DFT results

PBEsol gives a (100)-oriented surface of Pt$_3$Pd$_7$ in C2/m, no. 12 (slab thickness = 20.6 Å) a work function Φ of 5.13 eV.
r2SCAN predicts that a (001)-oriented surface of Mn$_5$Co$_6$Si in Immm, no. 71 (slab thickness = 17.8 Å) has a work function Φ of 4.63 eV.
r2SCAN+SOC predicts that the (001) surface of CuPSe in Pnma (10.7 Å film) has a work function Φ of 5.20 eV.
vdW-DF2 predicts that a (0001)-oriented surface of YZr$_3$ in P6$_3$/mmc, no. 194 (slab thickness = 5.2 Å) has a work function Φ of 2.84 eV.